DFT results

AuCu (Pmma); DFT (LDA) (remark: doubtful: it includes the strain energy of another functional's geometry); total-energy difference E − E_I41/amd: -22.41 meV atom⁻¹
scandium vanadate (P2/c); TPSS (remark: doubtful: it includes the strain energy of another functional's geometry); total-energy difference E − E_I41/amd: 33.33 meV atom⁻¹